Computed values

non-crystalline Ga-Zn oxide of metal composition Ga:Zn = 2:1, O atom (neighbours Ga at 1.85 Å (which has 3 O), Ga at 1.92 Å (5 O), Ga at 1.99 Å (5 O); 3.5 Å from the defect) at an O vacancy holding one H (charge -1; as H on metal; the missing O was bonded to 2 Ga and 2 Zn; nearest metals Ga at 1.8 Å, Zn at 2.1 Å, Zn at 2.1 Å, Ga at 2.4 Å and Ga at 3.3 Å)
functional: DFT (r2SCAN)
remark: not checked against measurements; a learned potential made the glass; metals trap two of the electrons; includes a lasting rearrangement of the glass; without the cell's charged background, about 0.2 eV higher per unit of positive charge; with the core hole its sign may differ
initial-state O 1s core-level binding energy shift relative to the O average in the defect-free film: -0.63 eV
initial-state O 1s core-level binding energy shift relative to the same atom in the defect-free structure: -0.69 eV

Ta_Se in free-standing monolayer 2H-WSe₂
functional: hybrid DFT (HSE06)
remark: a lower bound, as the guest's own compounds aren't counted; not checked against measurements
E_form of the neutral defect, W-rich, Ta reference: bcc bulk: 4.05 eV
E_form of the neutral defect, Se-rich, Ta reference: bcc bulk: 5.02 eV

GeS₂ in the amorphous state, reaction Ge-S + HCl → Ge-Cl + H-S of one molecule with one Ge-S bond, single 2.35 Å bond picked for low TS energy, attacked Ge 2-fold coordinated by S, leaving S 2-fold coordinated by Ge, bond angle at that S 83°
functional: r2SCAN on r2SCAN+rVV10 geometries
remark: not checked against measurements; a learned potential made the glass
ΔE(free molecule + empty glass → pre-reaction complex): 0.11 eV

non-crystalline In-Ga oxide of metal composition In:Ga = 1:2, O atom (bonded to 2 In and 2 Ga at 1.89 to 2.43 Å), quenched structure 3, no defects
functional: LAK on r2SCAN geometries
remark: such values missed their lab check; a learned potential made the glass; the sign means little, as η is near 1
C_Q (e²qQ/h) of ¹⁷O: 2.00 MHz

the aqueous cleavage of the Si-P bond of Si(OH)3-PH2 (a cluster model of phosphorus-doped silicon) by HF2⁻, 3 further explicit waters, etchant at 1 mol/L, associative path
functional: PBE0-D3(BJ)/SMD//B3LYP-D4
remark: this method missed its lab check
ΔGRC relative to isolated reactants (T = 25 °C): 8.0 kJ/mol
relative Gibbs energy of TS1 (Si-F formation, 25 °C, separated reactants taken as zero): 52.6 kJ/mol
free energy of intermediate 1 (adduct) at 25 °C with respect to the separated reactants: 35.7 kJ/mol
ΔG_TS2 relative to the free reactants (Si-P breaking, T = 25 °C): 44.5 kJ/mol
Gibbs free energy change at 25 °C from the separated reactants to the second intermediate, with the bond broken and a new group bonded to the central atom: 22.8 kJ/mol
ΔG(TS3, H transfer) vs. separated reactants at 25 °C: 25.6 kJ/mol

ZrI₄* → ZrI₃* + I* over the clean Al-terminated D023-ZrAl₃(110) surface
functional: rev-vdW-DF2
remark: this method missed its lab check
activation energy (Ea) relative to the adsorbed reactant state: 0.58 eV
transition-state level on the energy profile, with the gas-phase reactant as zero: -2.19 eV

interstitial H near the interface of amorphous Al2O3 on SnO(001), 0.0 Å into SnO from interface 1, charge +1 configuration bonded to 1 O, charge -1 configuration bonded to 1 Sn
functional: HISS
remark: one site in one model; includes a wider rearrangement of the stack; the H stays a proton, with its electrons on the stack's own atoms; its depth differs with its charge; the same calculation in HSE06 missed its lab check
U_eff (q = 0): -2.56 eV

C-doped Si₃Ge (P-4m2, 1.04% of Si sites substituted, 3.8×10²⁰ cm⁻³), ordered-alloy host, neutral dopant superlattice, 4 Si nearest neighbors, lattice fixed at the undoped r2SCAN value, -42m site, without SOC
functional: TASK on r2SCAN geometries
remark: not checked against measurements; another form is close in energy, and other methods may prefer it
VBM shift upon doping, with host-core alignment: -0.001 eV
valence-band-edge spectral weight after doping: 98 %
C-projected weight of the valence-band edge: 0.6 %
doping-induced conduction band edge shift (aligned at the host cores): -0.022 eV
Bloch character retained by the conduction band edge: 98 %
CBM weight on C: 0.0 %

Sr-doped t-Hf₀.₅Zr₀.₅O₂ (P42/nmc) with 3.12% cation substitution, 1.56% charge-compensating and 3.12% uncompensated O vacancies per O site, no applied stress, one SQS realization with cell contents Zr₁₆Hf₁₅SrO₆₁
functional: DFT (r2SCAN)
remark: not checked against measurements; the tetragonal cell is distorted, and is tetragonal only on average
mean optical dielectric constant: 5.27

α-PdCl2(110), reaction Pd(OCH3)2* → Pd vacancy + Pd(OCH3)2(g) at a top Pd atom (originally bonded to 4 Cl), 1.55 nm² cell
functional: rev-vdW-DF2//r2SCAN+rVV10
remark: not checked against measurements
etch product desorption energy: 4.47 eV

amorphous In-Ga-Zn oxide (In:Ga:Zn = 2:1:3), O atom (bonded to 1 In, 1 Ga and 1 Zn; 2.95 Å from the defect) at an O vacancy holding one H (charge -1; as H on metal; the missing O was bonded to 2 In, 1 Ga and 1 Zn; nearest metals In at 2.0 Å, In at 2.2 Å, Zn at 2.5 Å, Ga at 3.0 Å and Zn at 3.1 Å)
functional: LAK on r2SCAN geometries
remark: such values missed their lab check; a learned potential made the glass; metals trap two of the electrons, and in HSE06 such forms are almost never as stable as charge +1
C_Q (e²qQ/h) of ¹⁷O: 5.05 MHz

IrSi (Pnma), interstitial Mn
functional: RPBE on r2SCAN geometries
Mn site moment, m(Mn): 1.93 Bohr magnetons

all-amorphous Al₂O₃-on-InGaZnO₄ stack, O atom (bonded to 1 Ga at 1.83 Å, 1 Al at 1.86 Å and 1 Zn at 1.98 Å; 3.0 Å from the defect's centre; 0.8 Å into the amorphous InGaZnO4 from the interface) at a Ga vacancy with added 2 H (charge -1; 2.3 Å into the amorphous InGaZnO4 from the interface) in a stack
functional: PBEsol ΔSCF on HSE06 geometries
remark: atoms' shifts narrowly missed their lab check; one small model of the interface; includes a wider rearrangement of the stack; an unsure alignment; the passivant doesn't stay bonded at the defect
O 1s chemical shift relative to the same atom in the absence of the defect: 0.15 eV
O 1s core-level shift in the initial-state approximation, with respect to the same atom in the absence of the defect: 0.20 eV
final-state term of ΔEB(O 1s) relative to the same atom in the defect-free model: -0.05 eV

Ni₂Al₃ intermetallic (P3̄m1), P interstitial, kick-out configuration with P on the Al site, in equilibrium with 1 bar P2, provided no compound precipitates
functional: r2SCAN+rVV10 on rescaled r2SCAN geometries
remark: not checked against measurements
base-10 logarithm of the solid solubility of phosphorus at 400 °C in atoms per matrix atom: -2.4
base-10 logarithm of the solid solubility of phosphorus at 800 °C in atoms per matrix atom: -3.1

the aqueous cleavage of the Ge-Si bond of GeH2(SiH3)-SiH3 (a cluster model of SiGe) by HF, 2 further explicit waters, etchant at 1 mol/L, direct path with no adduct
functional: ωB97M-V/SMD//B3LYP-D4
remark: this method missed its lab check; ωB97M-V's barriers for Ge and SiGe are far above those from measured etch rates
in vacuo electronic energy contribution to the free energy of activation at 25 °C: 194.0 kJ/mol
implicit solvation term in ΔG‡ (25 °C): -50.2 kJ/mol
zero-point component ΔE_ZPE of the Gibbs activation energy at 25 °C: -0.8 kJ/mol
thermal enthalpy contribution to ΔG‡ at 25 °C: 0.2 kJ/mol
-TΔS term in the Gibbs free energy barrier at 25 °C: 47.4 kJ/mol

gas-phase dissociative ionization e⁻ + SeCl(NEt2) → Se(NEt2) + Cl⁺ + 2 e⁻
functional: B2GP-PLYP-D3(BJ)//ωB97X-D3(BJ)
remark: not checked against measurements
thermodynamic threshold (T = 0 K): 15.35 eV

hydroxylated α-Al2O3(0001), with 15.3 bridging OH per nm², band of the Al-O stretch of OH bonded to two Al and Hf (the higher in wavenumber of 2 such; one mode per cell) at the reacting site before the step O-H* + (O)2HfCl2* → (O)3HfCl* + HCl (earlier: HfCl4 binds at O-H and loses Cl as HCl, then the grafted group loses Cl as HCl to another O-H), 1.4 nm² cell
functional: r2SCAN+rVV10
average length of the bonds undergoing the stretching vibration: 1.819 angstrom
longitudinal Cartesian force constant between the bonded atoms: 10.7 eV/Å²

m-HfO₂(1̄11) surface, modified from bare by replacing O with 2 Cl (1.5 nm⁻²), recoil ejection of HfCl from the surface, single trajectory, E_recoil = 24.13 eV, HfCl with its bridging ligands kicked collectively along the outward normal, 6 Hf–O + 1 Hf–Cl + 1 Cl–Hf bonds to the surface, Hf depth 2.49 Å below the top atom, cell area 1.31 nm², 0 K, leaving fragment = kicked atoms + ligands still attached − any lost
functional: r2SCAN molecular dynamics
force pulling the departing fragment back at t = 96.6 fs: 5.14 eV/Å
force pulling the departing fragment back at t = 115.99 fs: 3.19 eV/Å
force pulling the departing fragment back at t = 138.43 fs: 2.36 eV/Å
force pulling the departing fragment back at t = 164.83 fs: 1.25 eV/Å
force pulling the departing fragment back at t = 191.07 fs: -0.39 eV/Å
force pulling the departing fragment back at t = 219.35 fs: 3.01 eV/Å

amorphous In-Ga-Zn oxide (In:Ga:Zn = 1:3:2), O atom (bonded to 1 In, 1 Ga and 2 Zn; 3.85 Å from the defect) at interstitial H (charge -1; as a hydroxyl; nearest metals Ga at 2.3 Å, Zn at 2.5 Å, Zn at 3.0 Å, In at 3.2 Å and Zn at 3.4 Å)
functional: DFT (r2SCAN)
remark: not checked against measurements; a learned potential made the glass; metals trap two of the electrons, and in HSE06 such forms are almost never as stable as charge +1; without the cell's charged background, about 0.2 eV higher per unit of positive charge; with the core hole its sign may differ
initial-state O 1s core-level binding energy shift relative to the O average in the defect-free film: 0.59 eV
initial-state O 1s core-level binding energy shift relative to the same atom in the defect-free structure: 0.34 eV

amorphous In-Zn oxide (In:Zn = 2:1), In atom (neighbours O at 2.05, 2.12, 2.15 and 2.22 Å; H at 1.89 Å; nearest metal In at 3.13 Å; 1.89 Å from the defect) at an O vacancy holding one H (charge +1; as H on metal; the missing O was bonded to 3 In and 1 Zn; nearest metals In at 2.0 Å, Zn at 2.2 Å, In at 2.2 Å, In at 2.7 Å and Zn at 3.3 Å)
functional: DFT (r2SCAN)
remark: such values missed their lab check, which had only other elements; a learned potential made the glass; the sign means little, as η is near 1
¹¹⁵In nuclear quadrupole coupling constant (C_Q): 151 MHz
asymmetry parameter η of the electric field gradient tensor: 0.97

β-phase Si₃N₄(0001) at coverages of 6.0 NH₂ nm⁻² and 6.0 NH nm⁻², reaction N-H* + Zr(OMe)4 → N-Zr(OMe)3* + MeOH (first ligand exchange), lateral cell size 1.50 nm²
functional: RPBE//r2SCAN+rVV10
remark: r2SCAN+rVV10 missed its lab check on barriers; the path ends above the lowest product, and the step's own rise may be far lower
overall activation energy (maximum energy increase from any state to any later state, including desorption): 1.22 eV

RuH₂(PF₃)₄* dissociation to RuH(PF₃)₄* + H* on O/Ru(0001) with 7.5 O atoms/nm², lateral cell area: 1.59 nm²
functional: optB88-vdW//rev-vdW-DF2
remark: the same calculation in rev-vdW-DF2 missed its lab check on clean surfaces' barriers
transition-state level on the energy profile, with the gas-phase reactant as zero: -0.61 eV

RuAl (Pm-3m), Sc migration by the vacancy mechanism, starting from Sc on Ru's site and a vacancy of Ru, whose lowest pair has Sc moved to Al's site
functional: DFT (r2SCAN)
Bader charge of Sc in the lowest-energy configuration: 1.47 e
magnetic moment of the scandium atom in the minimum-energy configuration: 0 Bohr magnetons
relaxation volume Ω_rel of the lowest-energy state: 7.7 Å³
shortest Sc–Ru interatomic distance in the most stable configuration: 2.59 angstrom
shortest Sc–Al interatomic distance in the most stable configuration: 2.83 angstrom

ZnO (wurtzite), Na content 25% and Al content 25% of cation sites, no applied stress, one SQS realization with cell contents Zn₂₄Na₁₂Al₁₂O₄₈
functional: r2SCAN+rVV10
remark: not checked against measurements
static dielectric tensor component ε11 = ε22 at constant strain (3 ∥ c): 8.25
clamped static relative permittivity along the c axis: 8.62